* boron diffusing along a symmetric Σ3 (112)[1-10] tilt grain boundary in BCC molybdenum: RPBE (remark: the same calculation in r2SCAN missed its lab check) interstitial B migration energy along [1-10] 1.79 eV, interstitial B migration energy along [11-1] 1.79 eV